Calculated properties

triclinic Nb₃V₃O₈ in P-1 was studied in r²SCAN+U, where its maximum local magnetic moment equals 2.19 μ_B, its saturation magnetic polarisation J_s equals 0.00 T and its magnetic energy difference ΔE = E_other − E_FM (lowest-energy other order) equals -52 meV per magnetic atom. Within r2SCAN, tetragonal RuVO₄ in I4₁md is found to have a maximum local magnetic moment of 0.92 μ_B, a saturation magnetic polarisation J_s of 0.19 T, an abs((N_↑ − N_↓)/(N_↑ + N_↓)) at E_F of 96 % and a magnetic energy difference ΔE = E_other − E_FM (lowest-energy other order) of -15 meV per magnetic atom. Within r2SCAN, LaCuO3 in R-3c is found to have a maximum local magnetic moment of 0.71 μ_B, a saturation magnetic polarisation J_s of 0.00 T and a magnetic energy difference ΔE = E_other − E_FM (lowest-energy other order) of -90 meV per magnetic atom. trigonal La₄MgW₈O₂₇ in P-3c1 was studied in r2SCAN (remark: the magnetic order is undecided), where its maximum local magnetic moment equals 0.08 μ_B, its saturation magnetic polarisation J_s equals 0.02 T, its abs((N_↑ − N_↓)/(N_↑ + N_↓)) at E_F equals 2 % and its magnetic energy difference ΔE = E_other − E_FM (lowest-energy other order) equals 1 meV per magnetic atom. Within r2SCAN, CoMn3N4 in I4/mmm is found to have a maximum local magnetic moment of 3.16 μ_B, a saturation magnetic polarisation J_s of 0.00 T, an abs((N_↑ − N_↓)/(N_↑ + N_↓)) at E_F of 0.00 % and a magnetic energy difference ΔE = E_other − E_FM (lowest-energy other order) of -87.1 meV per magnetic atom. orthorhombic FeCrO₃ in Pna2₁ was studied in r²SCAN+U, where its maximum local magnetic moment equals 3.80 μ_B, its saturation magnetic polarisation J_s equals 0.00 T and its magnetic energy difference ΔE = E_other − E_FM (lowest-energy other order) equals -150 meV per magnetic atom. orthorhombic MgVO₃ in Cmcm was studied in r²SCAN+U (remark: the magnetic order is undecided), where its maximum local magnetic moment equals 0.72 μ_B, its saturation magnetic polarisation J_s equals 0.00 T and its magnetic energy difference ΔE = E_other − E_FM (lowest-energy other order) equals 0.0 meV per magnetic atom. Within r2SCAN, orthorhombic Lu₂MoCo₂ in Immm is found to have a maximum local magnetic moment of 0.96 μ_B, a saturation magnetic polarisation J_s of 0.00 T, an abs((N_↑ − N_↓)/(N_↑ + N_↓)) at E_F of 0.00 % and a magnetic energy difference ΔE = E_other − E_FM (lowest-energy other order) of -25 meV per magnetic atom. trigonal Pr₈YGa in P-3m1 was studied in r2SCAN (remark: 4f moments left out), where its maximum local magnetic moment equals 0.16 μ_B, its saturation magnetic polarisation J_s equals 0.00 T and its abs((N_↑ − N_↓)/(N_↑ + N_↓)) at E_F equals 0.00 %. Zr2V3Al in P63/mmc was studied in r2SCAN, where its maximum local magnetic moment equals 1.45 μ_B, its saturation magnetic polarisation J_s equals 0.10 T, its abs((N_↑ − N_↓)/(N_↑ + N_↓)) at E_F equals 7 % and its magnetic energy difference ΔE = E_other − E_FM (lowest-energy other order) equals -9 meV per magnetic atom. tetragonal VOsSb₃ in P-4c2 was studied in r2SCAN (remark: the magnetic order is undecided), where its maximum local magnetic moment equals 0.47 μ_B, its saturation magnetic polarisation J_s equals 0.00 T and its magnetic energy difference ΔE = E_other − E_FM (lowest-energy other order) equals -0.9 meV per magnetic atom. CsMoBr4 in P21/c was studied in r2SCAN, where its maximum local magnetic moment equals 2.15 μ_B, its saturation magnetic polarisation J_s equals 0.00 T and its magnetic energy difference ΔE = E_other − E_FM (lowest-energy other order) equals -4 meV per magnetic atom. rhombohedral Gd₂ZnAs₂O in R-3m was studied in LAK, where its maximum local magnetic moment equals 7.02 μ_B, its saturation magnetic polarisation J_s equals 0.00 T and its magnetic energy difference ΔE = E_other − E_FM (lowest-energy other order) equals -7 meV per magnetic atom. Within r²SCAN+U, monoclinic Na₆MgAl₄CrO₁₂ in Pc (remark: the magnetic order is undecided) is found to have a maximum local magnetic moment of 1.53 μ_B, a saturation magnetic polarisation J_s of 0.08 T and a magnetic energy difference ΔE = E_other − E_FM (lowest-energy other order) of 0.0 meV per magnetic atom. tetragonal BeMoOF₄ in P4/n was studied in r²SCAN+U+rVV10 (remark: the magnetic order is undecided), where its maximum local magnetic moment equals 1.55 μ_B, its saturation magnetic polarisation J_s equals 0.29 T and its magnetic energy difference ΔE = E_other − E_FM (lowest-energy other order) equals 0.1 meV per magnetic atom. Within r²SCAN+U, monoclinic VWO₄ in P2/c is found to have a maximum local magnetic moment of 2.13 μ_B, a saturation magnetic polarisation J_s of 0.00 T and a magnetic energy difference ΔE = E_other − E_FM (lowest-energy other order) of -30.9 meV per magnetic atom. monoclinic cupric oxide in C2/c was studied in r²SCAN+U, where its maximum local magnetic moment equals 0.64 μ_B, its saturation magnetic polarisation J_s equals 0.00 T and its magnetic energy difference ΔE = E_other − E_FM (lowest-energy other order) equals -62 meV per magnetic atom. When CuO (phase not stated) is measured, the ordered moment is 0.68 μB (for Cu, very low temperature). Within r²SCAN+U, monoclinic Ba₁₆Mn₈O₂₅ in P2 is found to have a maximum local magnetic moment of 3.86 μ_B, a saturation magnetic polarisation J_s of 0.00 T and a magnetic energy difference ΔE = E_other − E_FM (lowest-energy other order) of -81 meV per magnetic atom. Within HSE06, rhombohedral Pb₂FeRuO₆ in R3 is found to have a maximum local magnetic moment of 3.94 μ_B, a saturation magnetic polarisation J_s of 0.00 T and a magnetic energy difference ΔE = E_other − E_FM (lowest-energy other order) of -65 meV per magnetic atom. Within r2SCAN, tetragonal Fe₂Co₃ in I4/mmm is found to have a maximum local magnetic moment of 3.03 μ_B, a saturation magnetic polarisation J_s of 2.34 T, an abs((N_↑ − N_↓)/(N_↑ + N_↓)) at E_F of 38 % and a magnetic energy difference ΔE = E_other − E_FM (lowest-energy other order) of 137 meV per magnetic atom. Within r²SCAN+rVV10, orthorhombic CsTlAg₂Mn₆Te₈ in Pmc2₁ is found to have a maximum local magnetic moment of 4.29 μ_B, a saturation magnetic polarisation J_s of 0.00 T and a magnetic energy difference ΔE = E_other − E_FM (lowest-energy other order) of -243 meV per magnetic atom. Li5US5 in C2/m was studied in r2SCAN, where its maximum local magnetic moment equals 1.17 μ_B, its saturation magnetic polarisation J_s equals 0.00 T and its magnetic energy difference ΔE = E_other − E_FM (lowest-energy other order) equals -7 meV per magnetic atom. Within r²SCAN+U, orthorhombic FeGaRh₂O₆ in Pmmn is found to have a maximum local magnetic moment of 3.75 μ_B, a saturation magnetic polarisation J_s of 0.00 T and a magnetic energy difference ΔE = E_other − E_FM (lowest-energy other order) of -137.7 meV per magnetic atom. cubic GdNi₂O₄ in Fd-3m was studied in r2SCAN, where its maximum local magnetic moment equals 6.81 μ_B, its saturation magnetic polarisation J_s equals 1.43 T, its abs((N_↑ − N_↓)/(N_↑ + N_↓)) at E_F equals 100 % and its magnetic energy difference ΔE = E_other − E_FM (lowest-energy other order) equals 10 meV per magnetic atom.